Task: estimate the r²SCAN+U result for La2MgNiO6 (space group R-3).
Answer: theoretical density 6.65 g/cm³ and formation energy ΔE_cp relative to the most competing phases -9 meV atom⁻¹

Q: What does DFT-r2SCAN give for a (210)-oriented Y3Si surface (space group Pnma)?
A: The E_surf is 1.30 J/m2.